| Crystal | Symmetry | System | Method | Remark | Result |
|---|---|---|---|---|---|
| SO6I2 | C2/c | +0.75% shear strain between [010] and [100] | PET-OMat-S+D3(BJ) (machine-learned potential) | - | total energy per atom referenced to zero strain 0.120 meV/atom; tangential stress 0.297 GPa |
| tetragonal TaHf | P4/mmm | - | PBEsol | without LO-TO splitting | highest phonon wavenumber at q = 0 (without LO–TO splitting) 99 cm^-1 |
| tetragonal AlCdZn | P4mm | -3% uniaxial deformation along [110] | PBEsol | - | unit-cell parameter a 2.883 Å; length of lattice vector c 6.432 Å; theoretical density 6.366 g cm⁻³; ⟨dNN⟩ 2.663 Å; shortest Zn–neighbor distance in the first coordination shell 2.661 Å; average strain perpendicular to the loading direction 0.767 % |
| W2In2GaC | Amm2 | - | MACE-MPA-0 (machine-learned potential) | - | lowest q = 0 optical phonon frequency ν_opt (minus sign if imaginary) 14.44 cm^-1 |